Al (Fm-3m), rhenium atoms randomly occupying aluminum lattice sites, 2.9 per 100 lattice sites
functional: r²SCAN on PBEsol geometries
rough proportion of the projected density of states (PDOS) at the Fermi energy due to aluminum: 78 %
rough proportion of the projected density of states (PDOS) at the Fermi energy due to rhenium: 22 %